Formula & Case & Functional & Remark & Result \\
\hline
TiHCl* → TiH* + Cl* on N/Ti-terminated TiN(100) & - & RPBE//rev-vdW-DF2 & this method puts whole depositions too far uphill & reaction energy with each species adsorbed separately 1.43 eV \\
gas-phase electron-impact dissociative ionization e + CoFCl → CoF⁺ + Cl + 2e & - & ωB97M-V//ωB97X-D3(BJ) & not checked against measurements & thermochemical threshold Eth(0 K) 12.96 eV \\
amorphous phase of In-Ga-Zn-O with 2:3:1 cation stoichiometry & O atom (bonded to 1 In and 2 Ga; 2.40 Å from the defect) at an O vacancy holding two H (charge 0; as two H on metals; the missing O was bonded to 2 In, 1 Ga and 1 Zn; nearest metals In at 1.8 Å, Ga at 2.1 Å, Zn at 2.4 Å, In at 2.4 Å and In at 3.4 Å) & LAK on r²SCAN geometries & such values missed their lab check; a learned potential made the glass & ¹⁷O C_Q 4.54 MHz \\
gold adatom on a single layer of SnO in vacuum, with no substrate & - & r²SCAN+rVV10 + spin-orbit coupling & such values missed their lab check & (+/2+) level relative to the valence band maximum -0.64 eV; (+/2+) level's depth below the conduction band minimum 4.04 eV; CTL (+2/+1) w.r.t. vacuum -6.50 eV; (0/+) level relative to the valence band maximum 1.08 eV; (0/+) level's depth below the conduction band minimum 2.33 eV; CTL (+1/0) w.r.t. vacuum -4.78 eV \\
Si(100)-(2×1), with one F on each dimer atom & surface F atom (bonded to Si, and to Zr of the adsorbate; level with the adsorbate-free surface's top heavy atom; one of 2 alike) beside reacted ZrCl4 (split into Cl3FZr (with F from the slab, on F) and Cl (on Si)), coverage 0.85 per nm² & PBEsol ΔSCF on r²SCAN+rVV10 geometries & its lab check passed, but had no case like this; other products may be lower & EB(F 1s) (adsorbate-free surface E_vac = 0, calibrated to one experimental line) 691.95 eV \\
product complex (PC) for the ligand exchange Ga(C2H5)3(g) + Al(CH3)3(g) → Ga(C2H5)2(CH3)(g) + Al(C2H5)(CH3)2(g) & 2S+1 = 1 & ωB97X-D3(BJ) & - & Al-C bond distance (bond that forms during the reaction) 1.97 Å; Mayer bond order for the aluminum–carbon bond established in the course of the reaction 1.08 \\
transition state in the aqueous cleavage of the Sn-O bond of Sn(OH)3-OSn(OH)2CH3 (a cluster model of a tin-oxo resist) by acid hydrolysis with H3O⁺ & 3 further explicit waters, etchant at 1 mol/L, hydrolysis; at this point: Sn-O breaks & ωB97M-V/SMD//B3LYP-D4 & - & Wiberg bond order between the central Sn and the leaving O 0.05; IAO partial charge of the central Sn 1.98 e; IAO-derived partial atomic charge on the O being displaced -0.90 e \\
vacuum-separated HfO2 (011) slab containing 8 cation planes and constructed from the non-centrosymmetric orthorhombic structure (space group Pca2_1) & polar c axis, 1×2 supercell, 3 F⁻ adsorbed on the positive surface and as many O replaced by F on the negative surface per 74 Å² cell & r²SCAN+rVV10 & not checked against measurements; it may have no barrier to the lower form; only metastable & percentage change from bulk in the separation of cation layers 7 and 8 (labelled from the positively polarised face) -6.0 % \\